First-principles data

When Sr2La2CuMnO8 (P4/mmm) is calculated with r2SCAN+U, the average volume per atom is 13.2 Å³ per atom.
When Ba2YInO5 (Cmc21) is calculated with r2SCAN meta-GGA, the main component Vzz of the EFG tensor at Y is 8.56 ×10²¹ V/m², the ηQ(Y) is 0.61, the main component Vzz of the EFG tensor at In is 6.52 ×10²¹ V/m², the ηQ(In) is 0.76, the magnitude of CQ(In) is 122 MHz and the highest nuclear quadrupole resonance frequency of indium is 19.3 MHz.
When Cs2MnSe2 (Ibam) is calculated with r2SCAN+rVV10, the mean Bader basin volume V_Bader of Cs is 40.0 Å^3, the mean Bader basin volume V_Bader of Mn is 14.2 Å^3 and the mean Bader basin volume V_Bader of Se is 41.6 Å^3.
When CdBr2 (P63mc) is calculated with r2SCAN+rVV10, the electron effective mass m* is 0.29 m_0.
When ZrCo4In (F-43m) is calculated with r2SCAN meta-GGA, the D(EF) is 1.37 per eV per atom.
We ran r2SCAN meta-GGA on Pd3Te2 (R32) and found that its interband contribution to ε2 at 3 eV is 6.8 and its interband contribution to ε2 at 5 eV is 6.4.
We ran r2SCAN meta-GGA on Ca8PtZn2 (C2/m) and found that its worst-axis ρ0λ is 25.0 ×10⁻¹⁶ Ω m².
We ran r2SCAN+U on CoFeO(BO3) warwickite (Pnma) and found that its theoretical smallest direct band-gap energy Eg,dir is 1.51 eV.
We ran r2SCAN+rVV10 on AgTi2Te4 (P-1) and found that its silver 4d occupation number per atom is 9.9, its centroid of the occupied Ag 4d PDOS (EF = 0) is -4.60 eV, its titanium 3d occupation number per atom is 2.8, its centroid of the occupied Ti 3d PDOS (EF = 0) is -2.11 eV, its tellurium 5s occupation number per atom is 1.8 and its centroid of the occupied Te 5s PDOS (EF = 0) is -11.42 eV.
When CaCd2P2 (P-3m1) is calculated with r2SCAN meta-GGA, the formation enthalpy is -0.72 eV atom⁻¹.
When Hf2FePt (P4/mmm) is calculated with r2SCAN meta-GGA, the magnetisation μ0M is 0.18 T and the spin polarization P at the Fermi energy is 20 %.
When LaCo9Ge4 (I4/mcm) is calculated with r2SCAN + SOC, the magnetocrystalline anisotropy energy per unit volume is 0.55 MJ/m³, the magnetocrystalline energy is 0.072 meV per magnetic atom, the magnetocrystalline anisotropy field μ₀H_A is 1.7 T, the hardness parameter κ is 1.01, the theoretical limit of the magnetic energy product (BH)_max is 135 kJ/m³ and the spin magnetization is 0.82 T.
We ran r2SCAN+U on TiGeVO6 (P42nm) and found that its ΔE_hull is 16 meV/atom and its mass density is 5.00 g/cc.
We ran r2SCAN+rVV10 on Sr3Pa2PuP6 (C2/m) and found that its strontium 4d density of states at the Fermi energy per eV per strontium atom is 0.37, its protactinium 6d density of states at the Fermi energy per eV per protactinium atom is 0.40, its protactinium 5f density of states at the Fermi energy per eV per protactinium atom is 1.53, its plutonium 6d density of states at the Fermi energy per eV per plutonium atom is 0.55, its plutonium 5f density of states at the Fermi energy per eV per plutonium atom is 0.81 and its phosphorus 3p density of states at the Fermi energy per eV per phosphorus atom is 0.034.
We ran r2SCAN+rVV10 shifted to the HSE06 gap on KTl2InBr4 (P2/m) and found that its theoretical optical absorption onset relative to Eg is 0.08 eV, its absorption threshold for vertical transitions at α = 10 μm⁻¹ is 3.31 eV, its α_dir(589 nm) is 0.00 per μm and its ideal solar cell efficiency for a 0.5 μm thick absorber with direct absorption only is 13.4 %.
We ran r2SCAN meta-GGA on TaNb2Mn9 (R-3m) and found that its maximum local spin magnetic moment μ_spin within a sphere is 3.07 μB.
When CoSbO2I (P2_1/m) is calculated with r2SCAN+U+rVV10, the ΔE_hull is 74 meV/atom, the mass density is 5.57 g/cc and the formation energy per atom including spin-orbit coupling is -1.027 eV atom⁻¹.
When CoPtZnGa (F-43m) is calculated with r2SCAN meta-GGA, the cobalt 3d occupation number per atom is 7.9, the centroid of the occupied Co 3d PDOS (EF = 0) is -1.99 eV, the platinum 5d occupation number per atom is 9.1, the centroid of the occupied Pt 5d PDOS (EF = 0) is -4.02 eV, the zinc 3d occupation number per atom is 10 and the centroid of the occupied Zn 3d PDOS (EF = 0) is -7.59 eV.
We ran r2SCAN+U+rVV10 on Na6VBr8 (Fm-3m) and found that its mean Bader basin volume V_Bader of Na is 9.4 Å^3, its mean Bader basin volume V_Bader of V is 12.7 Å^3 and its mean Bader basin volume V_Bader of Br is 40.5 Å^3.
We ran r2SCAN meta-GGA on CaLa3Rh4O12 (Pm) and found that its formation enthalpy is -2.27 eV atom⁻¹.
We ran r2SCAN+U on KCrAs2O7 (P-1) and found that its ΔE_hull is 0.0 meV/atom and its mass density is 3.82 g/cc.
When dipotassium tetrachlorozincate (Pna2_1) is calculated with r2SCAN+rVV10, the ΔE(VB1–VB2) is 0.00 eV.
When Sr2N2F (C2/c) is calculated with r2SCAN meta-GGA, the shear modulus μ is 28.4 GPa, the modulus of elasticity is 72.8 GPa, the Poisson's ratio is 0.28, the mass density is 4.11 g/cc, the bulk modulus is 54.4 GPa and the universal anisotropic index is 0.32.
When Gd5Pt2In4 (Pbam) is calculated with r2SCAN meta-GGA, the B0 is 73 GPa.